Simulation summary

When an O atom (bonded to 1 Ga and 3 Zn; 3.12 Å from the defect) at interstitial H (charge +1; as a hydroxyl; nearest metals Zn at 2.5 Å, Zn at 2.7 Å, Zn at 2.8 Å, Ga at 2.8 Å and Ga at 3.1 Å) in non-crystalline Ga-Zn oxide of metal composition Ga:Zn = 1:2 is calculated with HSE06 on r²SCAN geometries (remark: such values missed their lab check; a learned potential made the glass; includes a lasting rearrangement of the glass), the ¹⁷O C_Q is -3.49 MHz.
We ran HSE06 on tetragonal P42/nmc HfO2 (stress-free) (remark: not checked against measurements) and found that its ⟨ε∞⟩ is 4.47.